First-principles data

| Compound | Space group | Functional | Result | expt. |
|---|---|---|---|---|
| Ba$_{3}$Pd$_{2}$ intermetallic | R3m | r2SCAN | theoretical density 5.02 g/cm³; decomposition energy (negative if stable) 39 meV/atom; energy of cohesion 3.33 eV atom⁻¹; DOS at E$_{F}$ 0.40 per eV per atom | - |
| sodium aluminum silicide NaAlSi$_{2}$ | I$\bar{4}$2d | r2SCAN | theoretical density 2.18 g/cm³; decomposition energy (negative if stable) 101 meV/atom; energy of cohesion 3.51 eV atom⁻¹ | - |
| BiAsO$_{3}$ | Pna2$_{1}$ | PBEsol | theoretical density 6.61 g/cm³ | - |
| KAsBr4 | Pnna | r2SCAN+rVV10 | theoretical density 3.73 g/cm³; decomposition energy (negative if stable) 40 meV/atom; energy of cohesion 2.60 eV atom⁻¹ | - |
| Li$_{2}$RhIr intermetallic | P$\bar{6}$m2 | r2SCAN | theoretical density 9.73 g/cm³; decomposition energy (negative if stable) 38 meV/atom; energy of cohesion 4.14 eV atom⁻¹; DOS at E$_{F}$ 0.55 per eV per atom | - |
| Cs$_{2}$BaSiO$_{4}$ | P2$_{1}$/m | r2SCAN | theoretical density 5.07 g/cm³; energy of cohesion 5.06 eV atom⁻¹ | - |
| CaY2Al2 | Cmmm | r2SCAN | theoretical density 3.24 g/cm³; decomposition energy (negative if stable) 71 meV/atom; energy of cohesion 3.81 eV atom⁻¹; DOS at E$_{F}$ 0.67 per eV per atom | - |
| Li$_{2}$GeWO$_{6}$ | C2 | r2SCAN | theoretical density 5.76 g/cm³; energy of cohesion 5.31 eV atom⁻¹ | - |
| YB$_{3}$O$_{6}$ | Ibam | r2SCAN+rVV10 | theoretical density 3.72 g/cm³; energy of cohesion 7.05 eV atom⁻¹ | - |
| Ba$_{2}$Zn$_{2}$As$_{2}$O | P$\bar{4}$m2 | r2SCAN | theoretical density 5.74 g/cm³; decomposition energy (negative if stable) 51 meV/atom; energy of cohesion 3.58 eV atom⁻¹ | - |
| Cd$_{9}$Te$_{8}$Cl$_{2}$ | C2 | r2SCAN+rVV10 | theoretical density 5.38 g/cm³; decomposition energy (negative if stable) 52 meV/atom; energy of cohesion 2.43 eV atom⁻¹ | - |
| BaMg$_{2}$PbSn intermetallic | P4/nmm | r2SCAN+rVV10 | theoretical density 5.72 g/cm³; decomposition energy (negative if stable) 6 meV/atom; energy of cohesion 3.04 eV atom⁻¹; DOS at E$_{F}$ 0.19 per eV per atom | - |
| NaCl-type TbBi | - | r2SCAN+rVV10 | theoretical density 9.79 g/cm³; decomposition energy (negative if stable) -267 meV/atom; DOS at E$_{F}$ 0.12 per eV per atom | - |
| Mg4BeSi10O25 | Cc | r2SCAN | theoretical density 2.43 g/cm³; decomposition energy (negative if stable) 41 meV/atom | - |
| potassium zinc antimonide K$_{2}$ZnSb$_{4}$ | I$\bar{4}$2d | r2SCAN+rVV10 | theoretical density 4.51 g/cm³; decomposition energy (negative if stable) 42 meV/atom; energy of cohesion 2.44 eV atom⁻¹ | - |
| lithium yttrium indium oxide Li$_{2}$YInO$_{4}$ | Imm2 | r2SCAN | theoretical density 4.99 g/cm³; energy of cohesion 5.15 eV atom⁻¹ | - |
| LaPd2Pt | P4/mmm | r2SCAN | theoretical density 12.19 g/cm³; decomposition energy (negative if stable) 33 meV/atom; energy of cohesion 5.32 eV atom⁻¹; DOS at E$_{F}$ 0.26 per eV per atom | - |
| gamma-Ag$_{3}$SI | - | r2SCAN+rVV10 | theoretical density 6.97 g/cm³; decomposition energy (negative if stable) 21 meV/atom; energy of cohesion 2.96 eV atom⁻¹ | Ag3SI (β, Pm-3m): density 6.86 g/cm³ (single crystal, measured density) |
| Ca$_{6}$Ti$_{5}$GeO$_{18}$ | P2$_{1}$/c | r2SCAN | theoretical density 4.23 g/cm³; decomposition energy (negative if stable) 5 meV/atom; energy of cohesion 6.32 eV atom⁻¹ | - |
| K5Li5Sb2 | P-3m1 | r2SCAN | theoretical density 1.63 g/cm³; decomposition energy (negative if stable) 37 meV/atom; energy of cohesion 1.88 eV atom⁻¹; DOS at E$_{F}$ 0.31 per eV per atom | - |
| cesium potassium hafnium chloride CsKHfCl$_{6}$ | P$\bar{4}$3m | r2SCAN | theoretical density 3.45 g/cm³; decomposition energy (negative if stable) 8 meV/atom; energy of cohesion 4.04 eV atom⁻¹ | - |
| actinium zirconium oxide Ac$_{2}$Zr$_{3}$O$_{9}$ | Pmma | r2SCAN | theoretical density 6.85 g/cm³; decomposition energy (negative if stable) 29 meV/atom; energy of cohesion 7.28 eV atom⁻¹ | - |
| B2 MgHg | - | r2SCAN | theoretical density 9.09 g/cm³; energy of cohesion 1.31 eV atom⁻¹; DOS at E$_{F}$ 0.311 per eV per atom | - |
| MgZnSbN$_{3}$ | Cmc2$_{1}$ | r2SCAN+rVV10 | theoretical density 5.37 g/cm³; decomposition energy (negative if stable) 40 meV/atom; energy of cohesion 3.73 eV atom⁻¹ | - |